First-principles data

| Formula | Symmetry | Method | Result |
|---|---|---|---|
| MnAlCr4S8 | No. 216 | r2SCAN | unscreened intraband plasma energy 2.02 eV; energy of the lowest-lying plasmon 20.79 eV; solar-weighted absorptance of an optically thick sample 74 %; visible transmittance T_vis at a film thickness of 10 nm 59 %; mean interband ε″ (800–2500 nm) 2.3 |
| Ta3Al3C | No. 227 | r2SCAN | unscreened intraband plasma energy 2.90 eV; energy of the lowest-lying plasmon 19.89 eV; solar-weighted absorptance of an optically thick sample 45 %; visible transmittance T_vis at a film thickness of 10 nm 22 %; mean interband ε″ (800–2500 nm) 36 |
| CaNpP2 | No. 166 | r2SCAN | unscreened intraband plasma energy 2.20 eV; lowest unscreened intraband plasma energy over electric-field directions 0.16 eV; energy of the lowest-lying plasmon 16.33 eV; solar-weighted absorptance of an optically thick sample 65 %; visible transmittance T_vis at a film thickness of 10 nm 42 %; hyperbolic bandwidth 0.29 eV |
| Sc6Sb3AsSe2 | C2/m | r2SCAN | unscreened intraband plasma energy 3.76 eV; lowest unscreened intraband plasma energy over electric-field directions 3.64 eV; energy of the lowest-lying plasmon 16.88 eV; solar-weighted absorptance of an optically thick sample 59 %; visible transmittance T_vis at a film thickness of 10 nm 39 %; hyperbolic bandwidth 0.00 eV |
| Ti3NbSn2 | No. 65 | r2SCAN | unscreened intraband plasma energy 2.88 eV; lowest unscreened intraband plasma energy over electric-field directions 2.67 eV; energy of the lowest-lying plasmon 17.23 eV; solar-weighted absorptance of an optically thick sample 44 %; visible transmittance T_vis at a film thickness of 10 nm 23 %; hyperbolic bandwidth 0.00 eV |
| MgZr2S4 | P2/m | r2SCAN | unscreened intraband plasma energy 3.57 eV; lowest unscreened intraband plasma energy over electric-field directions 1.17 eV; energy of the lowest-lying plasmon 1.88 eV; transparency window width above the plasmon energy 0.50 eV; solar-weighted absorptance of an optically thick sample 58 %; visible transmittance T_vis at a film thickness of 10 nm 85 % |
| ZrNiAl2 | No. 166 | r2SCAN | unscreened intraband plasma energy 3.27 eV; lowest unscreened intraband plasma energy over electric-field directions 3.20 eV; energy of the lowest-lying plasmon 16.98 eV; solar-weighted absorptance of an optically thick sample 46 %; visible transmittance T_vis at a film thickness of 10 nm 23 %; hyperbolic bandwidth 0.00 eV |
| MoRu7 | No. 187 | r2SCAN | unscreened intraband plasma energy 6.18 eV; lowest unscreened intraband plasma energy over electric-field directions 5.93 eV; energy of the lowest-lying plasmon 10.85 eV; solar-weighted absorptance of an optically thick sample 29 %; visible transmittance T_vis at a film thickness of 10 nm 7 %; hyperbolic bandwidth 0.00 eV |
| Sn5Bi | No. 191 | r2SCAN | unscreened intraband plasma energy 9.03 eV; lowest unscreened intraband plasma energy over electric-field directions 8.41 eV; energy of the lowest-lying plasmon 13.62 eV; plasmonic figure of merit −ε′/ε″ at 633 nm 1.4; solar-weighted absorptance of an optically thick sample 13 %; visible transmittance T_vis at a film thickness of 10 nm 12 % |
| Ba2SnTaO6 | No. 87 | r2SCAN | unscreened intraband plasma energy 2.82 eV; energy of the lowest-lying plasmon 1.24 eV; interband absorption edge 3.78 eV; transparency window width above the plasmon energy 2.54 eV; solar-weighted absorptance of an optically thick sample 75 %; visible transmittance T_vis at a film thickness of 10 nm 96 % |
| Ca2Au12Zn5 | R-3m | r2SCAN | unscreened intraband plasma energy 5.23 eV; lowest unscreened intraband plasma energy over electric-field directions 4.96 eV; plasmonic figure of merit −ε′/ε″ at 633 nm 1.8; solar-weighted absorptance of an optically thick sample 22 %; visible transmittance T_vis at a film thickness of 10 nm 38 %; hyperbolic bandwidth 0.00 eV |
| Sc2NiCu | No. 225 | r2SCAN | unscreened intraband plasma energy 5.65 eV; energy of the lowest-lying plasmon 13.29 eV; plasmonic figure of merit −ε′/ε″ at 633 nm 0.02; solar-weighted absorptance of an optically thick sample 40 %; visible transmittance T_vis at a film thickness of 10 nm 44 %; mean interband ε″ (800–2500 nm) 14 |